Computed values

monoclinic Mg(NH$_3$)$_2$Cl$_2$ (C2/m, #12)
functional: HSE06
calculated electronic band gap: 6.37 eV